Computed values

r2SCAN molecular dynamics predicts that one impact of a neutral 25 eV H atom on rearranged form of amorphous Si3N4 with F and NH (incident along the normal, on a line that passes 1.77 Å from H 0.7 Å above the top and 1.30 Å from N at the top, slab at 0 K, depths below the host's highest atom, negative above it) (remark: one trajectory, not a mean; a learned potential made the glass) has an instantaneous penetration depth of the projectile at 5.7 fs of 0.79 Å, an instantaneous penetration depth of the projectile at 6.2 fs of 0.90 Å, an instantaneous penetration depth of the projectile at 18 fs of 2.05 Å, an instantaneous penetration depth of the projectile at 31 fs of 2.65 Å, an instantaneous penetration depth of the projectile at 44.4 fs of 2.98 Å and an instantaneous penetration depth of the projectile at 58.4 fs of 4.43 Å.